Calculated properties

| compound | theory | remark | binding energy of the free neutral atom to the sheet (positive if bound) [eV] |
|---|---|---|---|
| isolated aluminum adatom on an unsupported 2H-MoS$_2$ monolayer | HSE06 hybrid DFT | depends on the cell's size; not checked against measurements | 1.33 |